First-principles data

compound, space group, system, theory, remark, result
Cu15Si4, I-43d, (111) surface, DFT-r2SCAN, "on the Cu6Si side of (111), C next to Cu, O to Si", barrier to splitting gaseous CO2 in r2SCAN 0.694 eV
Ag8Cd4FeSn3Se12S4, Cm, -, r2SCAN+rVV10, -, density 5.58 g/cm³; energy above competing phases 49 meV/atom; cohesive energy 3.20 eV/atom; states at Fermi level 0.21 per eV per atom